First-principles data

## Rh (Fm-3m), slip by 1/6[11-2] on (111), under 2% compressive biaxial strain in the plane
RPBE on r2SCAN geometries results
remark: not checked against measurements
unstable stacking fault energy γ_usf with relaxation only normal to the slip plane: 436 mJ/m²
generalized stacking fault energy (GSFE) at the end of the slip path, relaxed only normal to the fault plane: 208 mJ/m²

## cubic zinc selenide (F4̄3m), 1/2[11̄0](111) slip, in the shuffle set, under 2% tensile biaxial strain in the plane
LDA on r2SCAN geometries results
remark: not checked against measurements
unstable SFE with both in-plane and out-of-plane relaxation: 781 mJ/m²

## cubic niobium (Im3̄m), 1/2[11̄1](110) slip, under 2% tensile biaxial strain in the plane
RPBE on r2SCAN geometries results
remark: not checked against measurements
unstable stacking fault energy γ_usf with relaxation only normal to the slip plane: 680 mJ/m²

## cubic titanium nitride (Fm3̄m), 1/2[11̄0](110) slip
RPBE on r2SCAN geometries results
remark: not checked against measurements
unstable stacking fault energy γ_usf with relaxation only normal to the slip plane: 1191 mJ/m²

## cubic tungsten (Im3̄m), 1/2[111̄](112) slip
PBEsol on r2SCAN geometries results
remark: not checked against measurements
unstable stacking fault energy γ_usf with relaxation only normal to the slip plane: 1896 mJ/m²

## cubic AuCu₃ (Pm3̄m), 1/6[112̄](111) slip, between atomic planes 2.16 Å apart
LDA on r2SCAN geometries results
remark: not checked against measurements
unstable stacking fault energy γ_usf with relaxation only normal to the slip plane: 217 mJ/m²
generalized stacking fault energy (GSFE) at the end of the slip path, relaxed only normal to the fault plane: 188 mJ/m²

## cubic aluminum (Fm3̄m), 1/6[112̄](111) slip, under 2% tensile biaxial strain in the plane
PBEsol on r2SCAN geometries results
remark: not checked against measurements
unstable stacking fault energy γ_usf with relaxation only normal to the slip plane: 175 mJ/m²
generalized stacking fault energy (GSFE) at the end of the slip path, relaxed only normal to the fault plane: 127 mJ/m²

## orthorhombic palladium monosilicide (Pnma), glide by [010] on the (101) slip plane, between atomic planes 1.55 Å apart, axes b < a < c
RPBE on r2SCAN geometries results
remark: not checked against measurements
unstable stacking fault energy γ_usf with relaxation only normal to the slip plane: 912 mJ/m²

## SiC (P63mc), slip by 1/3[2-1-10] on (0001), 4H polytype, in the shuffle set
HSE06 on r2SCAN geometries results
remark: not checked against measurements
unstable SFE with both in-plane and out-of-plane relaxation: 4076 mJ/m²

## hexagonal aluminum nitride (P6₃mc), 1/3[11̄00](0001) slip, in the glide set, under 2% tensile biaxial strain in the plane
HSE06 on r2SCAN geometries results
remark: not checked against measurements
unstable stacking fault energy γ_usf with relaxation only normal to the slip plane: 2282 mJ/m²
generalized stacking fault energy (GSFE) at the end of the slip path, relaxed only normal to the fault plane: 297 mJ/m²

## hexagonal titanium (P6₃/mmc), 1/3[1̄21̄0](101̄0) slip
LDA on r2SCAN geometries results
remark: not checked against measurements
unstable stacking fault energy γ_usf with relaxation only normal to the slip plane: 234 mJ/m²

## cubic carbon (Fd3̄m), 1/6[112̄](111) slip, in the glide set, under 3% compressive strain along the plane's normal, counting the work against that constant stress
PBEsol on r2SCAN geometries results
remark: not checked against measurements
unstable stacking fault energy γ_usf with relaxation only normal to the slip plane: 6008 mJ/m²
generalized stacking fault energy (GSFE) at the end of the slip path, relaxed only normal to the fault plane: 498 mJ/m²

## hexagonal zinc oxide (P6₃mc), 1/3[11̄00](0001) slip, in the glide set, under 3% compressive strain along the plane's normal, counting the work against that constant stress
LDA on r2SCAN geometries results
remark: not checked against measurements
unstable stacking fault energy γ_usf with relaxation only normal to the slip plane: 1239 mJ/m²
generalized stacking fault energy (GSFE) at the end of the slip path, relaxed only normal to the fault plane: 64.6 mJ/m²

## ScN (Fm-3m), slip by 1/2[1-10] on (111)
PBEsol on r2SCAN geometries results
remark: not checked against measurements
unstable stacking fault energy γ_usf with relaxation only normal to the slip plane: 2778 mJ/m²

## cubic germanium (Fd3̄m), 1/2[11̄0](111) slip, in the shuffle set, with 2×10²⁰ free holes per cm³
r2SCAN results
remark: not checked against measurements
unstable stacking fault energy γ_usf with relaxation only normal to the slip plane: 1511 mJ/m²
fractional slip displacement at the energy maximum, relaxed only along the plane normal: 0.5
ideal shear strength (atoms relaxed only normal to the slip plane): 13.04 GPa

## cubic ruthenium (Fm3̄m), 1/6[112̄](111) slip, beside an intrinsic fault, as in twinning
RPBE on r2SCAN geometries results
remark: not checked against measurements
γus (normal relaxation only, referenced to perfect crystal): 182 mJ/m²
γ at the end point of the slip curve, zero at the perfect crystal, atoms relaxed only perpendicular to the slip plane: -375 mJ/m²

## cubic AlIr (Pm3̄m), glide by [001] on the (110) slip plane
PBEsol on r2SCAN geometries results
remark: not checked against measurements; the true top may lie between two points
unstable SFE with both in-plane and out-of-plane relaxation: 778 mJ/m²

## hexagonal cadmium selenide (P6₃mc), 1/3[1̄1̄23](112̄2) slip, between atomic planes 1.39 Å apart
HSE06 on r2SCAN geometries results
remark: not checked against measurements
unstable SFE with both in-plane and out-of-plane relaxation: 751 mJ/m²

## hexagonal hafnium diboride (P6/mmm), 1/3[112̄0](0001) slip, between atomic planes 1.74 Å apart
PBEsol on r2SCAN geometries results
remark: not checked against measurements
unstable SFE with both in-plane and out-of-plane relaxation: 3210 mJ/m²

## cubic zinc sulfide (F4̄3m), 1/2[11̄0](111) slip, in the shuffle set, with 2×10²⁰ free holes per cm³
r2SCAN results
remark: not checked against measurements
unstable stacking fault energy γ_usf with relaxation only normal to the slip plane: 977 mJ/m²
fractional slip displacement at the energy maximum, relaxed only along the plane normal: 0.5
ideal shear strength (atoms relaxed only normal to the slip plane): 8.60 GPa

## hexagonal gallium nitride (P6₃mc), 1/3[1̄21̄0](101̄0) slip, between atomic planes 1.84 Å apart, with 2×10²⁰ free holes per cm³
HSE06 on r2SCAN geometries results
remark: not checked against measurements
unstable stacking fault energy γ_usf with relaxation only normal to the slip plane: 2587 mJ/m²

## cubic ruthenium aluminide (Pm3̄m), glide by [001] on the (110) slip plane, under 3% compressive strain along the plane's normal, counting the work against that constant stress
PBEsol on r2SCAN geometries results
remark: not checked against measurements
unstable stacking fault energy γ_usf with relaxation only normal to the slip plane: 1589 mJ/m²

## cubic boron nitride (F4̄3m), 1/2[11̄0](111) slip, in the shuffle set, with 10×10²⁰ free electrons per cm³
HSE06 on r2SCAN geometries results
remark: not checked against measurements
unstable SFE with both in-plane and out-of-plane relaxation: 6677 mJ/m²

## cubic aluminum antimonide (F4̄3m), 1/2[11̄0](111) slip, in the glide set
r2SCAN results
remark: not checked against measurements
unstable SFE with both in-plane and out-of-plane relaxation: 1130 mJ/m²
u_max/u_slip on the γ-line, relaxed both normal to the plane and sideways: 0.25

## cubic aluminum arsenide (F4̄3m), 1/2[11̄0](111) slip, in the shuffle set
PBEsol on r2SCAN geometries results
remark: not checked against measurements
unstable SFE with both in-plane and out-of-plane relaxation: 912 mJ/m²

## cubic trinickel silicide (Pm3̄m), 1/2[11̄0](111) slip, between atomic planes 2.00 Å apart
r2SCAN results
remark: not checked against measurements; this method probably overstates the magnetism
unstable stacking fault energy γ_usf with relaxation only normal to the slip plane: 1089 mJ/m²
fractional slip displacement at the energy maximum, relaxed only along the plane normal: 0.58
ideal shear strength (atoms relaxed only normal to the slip plane): 12.22 GPa
generalized stacking fault energy (GSFE) at the end of the slip path, relaxed only normal to the fault plane: 682 mJ/m²

## tetragonal titanium trialuminide (I4/mmm), glide by [11̄0] on the (112) slip plane, between atomic planes 2.29 Å apart
r2SCAN results
remark: not checked against measurements
unstable SFE with both in-plane and out-of-plane relaxation: 735 mJ/m²
u_max/u_slip on the γ-line, relaxed both normal to the plane and sideways: 0.65

## cubic cobalt disilicide (Fm3̄m), glide by [100] on the (001) slip plane, between atomic planes 1.29 Å apart, under 3% compressive strain along the plane's normal, counting the work against that constant stress
r2SCAN results
remark: not checked against measurements
unstable stacking fault energy γ_usf with relaxation only normal to the slip plane: 2398 mJ/m²
fractional slip displacement at the energy maximum, relaxed only along the plane normal: 0.25
ideal shear strength (atoms relaxed only normal to the slip plane): 27.63 GPa

## cubic indium phosphide (F4̄3m), 1/2[11̄0](111) slip, in the shuffle set, with 2×10²⁰ free holes per cm³
HSE06 on r2SCAN geometries results
remark: not checked against measurements
unstable SFE with both in-plane and out-of-plane relaxation: 953 mJ/m²

## V (Im-3m), slip by 1/2[11-1] on (112)
RPBE on r2SCAN geometries results
remark: not checked against measurements
unstable stacking fault energy γ_usf with relaxation only normal to the slip plane: 770 mJ/m²

## hexagonal beryllium oxide (P6₃mc), 1/3[1̄1̄23](112̄2) slip, between atomic planes 0.86 Å apart
r2SCAN results
remark: not checked against measurements
unstable stacking fault energy γ_usf with relaxation only normal to the slip plane: 3324 mJ/m²
fractional slip displacement at the energy maximum, relaxed only along the plane normal: 0.71
ideal shear strength (atoms relaxed only normal to the slip plane): 43.74 GPa

## hexagonal vanadium aluminum carbide (P6₃/mmc), 1/3[112̄0](0001) slip, between atomic planes 2.16 Å apart
LDA on r2SCAN geometries results
remark: not checked against measurements
unstable SFE with both in-plane and out-of-plane relaxation: 1050 mJ/m²